Computed values

Pa₂AcCeO₈ (space group I4̄m2, tetragonal) by r2SCAN shifted to the HSE06 gap → long-wavelength refractive index 2.41, electronic contribution to the dielectric constant 5.84, n(589 nm) 1.72, static electronic birefringence 0.259, 589 nm birefringence 1.120, direct absorption edge (α = 1 μm⁻¹) 1.80 eV
MoTaSr₂O₆ (space group Fm3̄m, cubic) by r2SCAN + SOC → magnetocrystalline anisotropy K 0.20 MJ/m³, E_MCA 0.17 meV per magnetic atom
SnLa₂S₅ (space group Pbam, orthorhombic), Mn dopant on a Sn site (Mn_Sn), in the growth limit that most favours this defect by r2SCAN with HSE06 band edges (remark: further charges may be stable) → defect formation energy E^f for a mid-gap Fermi level 0.94 eV
BiNa₂Cl₆ (space group C2/m, monoclinic) by r2SCAN+rVV10 → ΔHf -1.47 eV per atom
BiB₂O₄F (space group P3₂, trigonal), O-on-F antisite (O_F) by r2SCAN with HSE06 band edges → N_unpaired (q = +3) 0.00, N_unpaired (q = +2) 1
4H-SiC, Ti interstitial defect (Tiᵢ) by DD-RSH-CAM (remark: this method failed its lab check on such levels) → acceptor ionization energy (0/-) 3.35 eV, (0/-) thermodynamic transition level below the conduction band edge 0.01 eV
GaAlSb2 (space group P-4m2), Sb on Al's site by r2SCAN+rVV10 with HSE06 band edges (remark: further charges may be stable) → (2+/+) thermodynamic transition level above the valence band edge 0.38 eV, (2+/+) thermodynamic transition level below the conduction band edge 0.72 eV, (+/0) thermodynamic transition level above the valence band edge 0.93 eV, donor ionization energy (+/0) 0.16 eV
GaLaBa (space group P4/nmm, tetragonal) by r2SCAN+rVV10 → abs(CQ) for La 58.5 MHz, maximum lanthanum nuclear quadrupole resonance (NQR) frequency 12.5 MHz, ηQ(Ga) 0.03
NiCaAs (space group P6₃/mmc, hexagonal) by r2SCAN → Curie point 42 K, molecular-field ordering temperature 51 K, Curie-Weiss temperature θCW 51 K
CaGdAlO4 (space group I4mm) by r2SCAN + SOC → magnetocrystalline anisotropy K 0.19 MJ/m³, E_MCA 0.095 meV per magnetic atom
ScIrGa2 (space group P21/m) by r2SCAN → iridium electric field gradient (Vzz) 13.0 ×10²¹ V/m², ηQ(Ir) 0.32
Al₃Sc₅Ca (space group P6₃/mcm, hexagonal) by r2SCAN → Curie point 90 K
L21 InTiAu₂, Mössbauer signal from 197Au nuclei by r2SCAN → quadrupole splitting (QS) at the Au site -0.09 mm/s, gold electric field gradient (Vzz) -0.81 ×10²¹ V/m², ηQ(Au) 0.00
I4̄2d ZnGeP₂(100)/F4̄3m GaP(100) junction, lattice match 2 by r2SCAN+rVV10 with dielectric-dependent hybrid r2SCAN band edges (remark: not checked against measurements) → ΔEv (ZnGeP₂ relative to GaP) 0.16 eV, ΔEc (ZnGeP₂ relative to GaP) -0.26 eV
NbLaCa₂O₆ (space group R3, rhombohedral), La-on-Nb antisite (La_Nb), in the growth limit that most favours this defect by r2SCAN with HSE06 band edges (remark: further charges may be stable) → defect formation energy E^f for a mid-gap Fermi level 0.50 eV
Ir₂NiCoLa₈ (space group Cmmm, orthorhombic) by r2SCAN → iridium electric field gradient (Vzz) -27.0 ×10²¹ V/m², ηQ(Ir) 0.34, abs(CQ) for Ir 532 MHz, maximum iridium nuclear quadrupole resonance (NQR) frequency 271 MHz
Ca2ZnP2 (space group Cmc21) by r2SCAN + SOC → intrinsic c-axis thermopower at 600 K -171 μV K⁻¹
RhNiS₄ (space group P2₁/c, monoclinic) by r2SCAN + SOC → μ_orb of Rh (spins ∥ b) 0.014 μB, orbital magnetic moment of nickel with spins along [−0.20 0 1] 0.057 μB, orbital magnetic moment of rhodium with spins along [−0.20 0 1] 0.001 μB
MnZn₂N₃ (space group Cmc2₁, orthorhombic) by r2SCAN + SOC → orbital moment μL of Mn for spins parallel to the c axis -0.014 μB
NiCaN (space group P4/mmm, tetragonal) by r2SCAN → G 60.8 GPa, Young's modulus 154 GPa, Poisson ratio 0.26, theoretical density 4.21 g/cm3, bulk modulus under hydrostatic loading 98.4 GPa, A^U 2.8
Au₂MnZr₆ (space group P6̄2m, hexagonal) by r2SCAN + SOC → magnetocrystalline anisotropy K -0.16 MJ/m³, E_MCA -0.18 meV per magnetic atom
Mn₂Lu (space group Cmcm, orthorhombic) by r2SCAN + SOC → orbital moment μL of Lu for spins parallel to the c axis -0.008 μB
SrCrSi4O10 (space group P4/ncc), at 300 K by r2SCAN+U → % of heat-carrying phonon scattering from 4ph processes 12, wave-like tunneling share of κL in percent 41
Ba₂As (space group Fm3̄m, cubic) by r2SCAN+rVV10 → ΔHf -1.13 eV per atom
PuHgCsSe₃ (space group Cmcm, orthorhombic) by r2SCAN+rVV10 → mercury electric field gradient (Vzz) -19.5 ×10²¹ V/m², ηQ(Hg) 0.24
chalcostibite-type CuSbSe₂ by r2SCAN + SOC (remark: The undoped crystal's own electrons and holes change the coefficient by 10 μV/K or more up to 10¹⁸ per cm³ at 600 K and up to 10²⁰ at 900 K, and the second set's often at heavier doping and lower temperature too. Those values, of which some even have their sign reversed, hang on the gap, and on giving electrons and holes the same relaxation time. r2SCAN usually makes a gap too narrow) → σ/τ (undoped, 300 K) 8.9e-06 ×10¹⁸ per Ω m s
CoMgBO₄ (space group Pnma, orthorhombic), Li dopant on a Mg site (Li_Mg), in the growth limit that most favours this defect by r2SCAN with HSE06 band edges → charge-state 0 formation energy (EF at the VB maximum) 1.19 eV
BiMgSr₂P (space group Cmc2₁, orthorhombic), electron carriers by HSE06 + SOC → 600 K Seebeck coefficient when doped to 1e+21 carriers per cubic centimeter -52 μV K⁻¹
hexagonal GeO₂, P dopant on a Ge site neighboring an Y dopant on a Ge site (P_Ge–Y_Ge) by PBE0 (remark: Y_Ge can rearrange into a lower defect) → complex binding energy (P_Ge⁺ + Y_Ge⁰ → (P_Ge-Y_Ge)⁺, isolated defects minus complex) 0.87 eV, complex binding energy (P_Ge⁺ + Y_Ge⁻ → (P_Ge-Y_Ge)⁰, isolated defects minus complex) 1.35 eV
Sn₅AuP₄ (space group I4/mmm, tetragonal) by r2SCAN → gold electric field gradient (Vzz) 0.76 ×10²¹ V/m², ηQ(Au) 0.00, abs(CQ) for Au 10.0 MHz, maximum gold nuclear quadrupole resonance (NQR) frequency 5.01 MHz
Hf2VAl (space group P4/mmm) by r2SCAN + SOC → orbital moment μL of Hf for spins parallel to the c axis -0.034 μB, orbital moment μL of V for spins parallel to the c axis -0.140 μB, orbital moment μL of Al for spins parallel to the c axis 0.000 μB, orbital magnetic moment of aluminum with spins along the a axis 0.003 μB
Au₂Cu₅Pd₄ (space group C2/m, monoclinic), Mössbauer signal from 197Au nuclei by r2SCAN → quadrupole splitting (QS) at the Au site -0.57 mm/s, gold electric field gradient (Vzz) -5.24 ×10²¹ V/m², ηQ(Au) 0.38